* β-gallium oxide, tin–carbon complex (SnGa–CO), C1-symmetric configuration at the O (CN 4) and Ga (CN 6) positions, charge -1: HSE06 at r2SCAN's lattice mean separation of the defect's carbon atom from 2 neighbouring gallium atoms 1.903 Å